Ru(0001) with one hcp-bound O atom per four top-layer Ru atoms (2×2 periodicity), intact adsorbed BuSH, θ = 0.99 nm⁻² by r²SCAN on r²SCAN+rVV10 geometries → WF after adsorption 4.16 eV
Ir(111) with a quarter monolayer of O adsorbed at fcc hollows in a (2×2) pattern, reacted B2H6 (split into B2H4 (on Ir and O) and 2 × H (on Ir)), θ = 0.98 nm⁻² by r²SCAN on r²SCAN+rVV10 geometries (remark: other products may be lower) → WF after adsorption 6.01 eV
Mo(110)-(2×1)-O (θ = 1/2, 3-fold hollow sites), reacted AlCl3 (split into AlCl2 (on O) and Cl (on Mo)), θ = 0.89 nm⁻² by r²SCAN on r²SCAN+rVV10 geometries (remark: other products may be lower) → WF after adsorption 5.44 eV